Simulation summary

Calculations on the (001) face of VNbO4 (No. 88) (10.1 Å thick) with HSE yield an ionisation energy of 6.09 eV.
With r2SCAN+rVV10, we obtain for a neutral vacant Si site (Va_Si) (site 3 of 6) in ordered Si0.5Sn0.5 (No. 25) (Si-rich case, periodic cell with 24 atoms) (remark: doubtful: a label or description may not fit the structure that was computed) a ΔE_f of 0.77 eV.
With r2SCAN+D3(BJ)-ATM, we obtain for cadmium metastannate (No. 161) a hole eff. mass (directional harmonic avg.) of 2.107 m0.
Calculations on P substituting for O (P_O) in Ba2SnTiO6 (No. 225) (with 4.17% phosphorus) with PBE0-1/3 yield a net spin magnetic moment per cell of 1 μ_B and a maximum spin magnetic moment on a single atom of 0.378 μ_B.
Calculations on ordered NaLuSe1.25S0.75 (No. 8) with PET-OMAD-S (machine-learned potential) yield a compression modulus of 41 GPa.
Calculations on Sr2SnS3 (C2/c) with GGA-PBEsol yield a mean atomic volume of 25.9 Å^3/atom.
With HSE, we obtain for a (110) film of SrCaSn (about 11 Å thick, with Pb for the outermost Ca) a calculated E_gap of 0.18 eV.
Calculations on Li substituting for Al (Li_Al) (site 2 of 3) in MoAl5 (No. 182) (with 2.5% lithium) with HISS yield a mean density of states in a window of roughly ±0.4 eV centred on E_F of 0.132 states/eV per atom.
With HISS, we obtain for Fe6InGaB (No. 174) a net spin moment of 1.77 μB/atom.
Calculations on BaAg2Zn2 (No. 139) with WC yield a mean atomic volume of 22.4 Å^3/atom.
Calculations on Ti2Mn3PdCd2 (No. 69) with r²SCAN (remark: doubtful) yield a mean atomic volume of 16.6 Å^3/atom.
With r2SCAN+SOC, we obtain for Si substituting for P (Si_P) in GaBPSb (No. 156) (on 1 of 9 sublattice sites) (remark: doubtful) a substitution energy E_sub of 1.26 eV.